Computed values

Compound	Space group	Case	Method	Result
Cu9S5	R-3m	-	r²SCAN+rVV10	width of the transparency window above the lowest plasmon 0.00 eV; bandwidth of hyperbolic dispersion 0.17 eV; chroma C* 6; L* 63; a* -3; b* 5
Mo3V(311) surface	Fm-3m	-	DFT (r2SCAN)	vacuum work function 3.84 eV
Ga4BaO7	C2/c	-	perturbation theory (r²SCAN)	high-frequency dielectric constant used as input to AMSET 3.2
Y3CSb	P4/mbm	(110) surface	r²SCAN+rVV10	specific surface energy 1.03 J m⁻²
Hf2Sc2N3	C2/m	-	DFT (r2SCAN)	cell volume per atom 13.2 Å3/atom
PbSe3	P21/m	-	r²SCAN+rVV10	formation energy from the elements -0.24 eV atom⁻¹
orthorhombic zinc monoantimonide	-	-	hybrid DFT (HSE06)	computed minimum direct energy gap 0.94 eV
ZnHgS2	R3m	-	r²SCAN+rVV10	formation energy from the elements -0.55 eV atom⁻¹
MgTeO4	P2/c	-	DFT (r2SCAN)	cell volume per atom 11.0 Å3/atom
Al3LaSrO7	Cmm2	-	hybrid DFT (HSE06)	computed electronic band gap 6.10 eV
Zr3Mo3P2N	P-62m	-	linear response in r²SCAN	electron-phonon coupling strength 0.43
Sc5CuSe4	I4/m	temperature: 300, grain: 20, mass of: Cu, mass: 197.0	Boltzmann equation in the hybrid HSE06, with Cu's mass set to 197	phonon ⟨Γ/ω⟩ at 300 K (HSE06, BTE, modified mass for one element) 0.82 %; proportion of lattice thermal conductivity due to interband phonon tunnelling at 300 K (Boltzmann transport, HSE06, modified mass for one element) 2.35 %; 4ph share of the total scattering rate of heat-carrying phonons at 300 K (HSE06 phonon BTE, mass substitution on one element) 8.5 %; 50% heat accumulation mean free path Λ50 at 300 K from the Boltzmann transport equation (HSE06, mass substitution on one element) 25.2 nm
MgTiN2	R-3m	-	DFT (r2SCAN)	compression modulus 218 GPa
FeGdB4	Pbam	-	DFT (r2SCAN)	theoretical density 7.26 g/cm3; energy above the lowest-energy combination of other phases -2 meV/atom; atomization energy per atom 6.10 eV atom⁻¹; N(EF) 0.19 per eV per atom
MnTi5Sb2	I4/mcm	-	DFT (r2SCAN)	shear modulus μ 64 GPa; elastic modulus 160 GPa
As2Te2S	R-3m	-	HSE06+D3	cell volume per atom 23.6 Å3/atom